compound & space group & case & theory & remark & result \\
\hline
MnPtTe₂ & P3̄m1, no. 164 & - & PBE & - & ΔE_f -0.2 eV/atom \\
Mg₂O₃Zn & Immm, no. 71 & biaxially strained by +2% in the (010) plane & PBE & - & mean atomic volume 10 Å³ per atom \\
In₄P₃Sb & R3m, no. 160 & - & PET-OMAD-S (machine-learned potential) & - & mean atomic volume 27 Å³ per atom \\
HfZrN2F2 & P-4m2 & +1% uniaxial strain along [110] & PBEsol & - & mean atomic volume 11 Å³ per atom \\
NbO₆Sr₂Ti & P4/mmm, no. 123 & - & LDA & - & mean atomic volume 12 Å³ per atom \\
F₆InY & P4/mmm, no. 123 & biaxially strained by +1.5% in the (110) plane & PBEsol & doubtful & hole effective mass (harmonic mean over directions) 3.460 m_0 \\
Rb4HCl3 & I4/mmm & - & PET-OMat-S (machine-learned potential) & - & polycrystalline shear modulus in the Voigt-Reuss-Hill approximation 7.73 GPa; Young's modulus (Voigt–Reuss–Hill average) 19.39 GPa; frequency of the highest optical mode at Γ in the computed cell 508.4 cm^-1; relative energy E_rel (reference: P4/mmm ordering) 0.276 meV atom⁻¹; Poisson's ratio ν_H in the Hill approximation 0.253; longitudinal wave velocity of the polycrystalline aggregate 3.004 km s⁻¹ \\
BaNbO₆PbZr & P4mm, no. 99 & 5 GPa & LDA & - & density of states N(E) averaged over approximately E_F ± 0.2 eV 0.250 states/eV per atom \\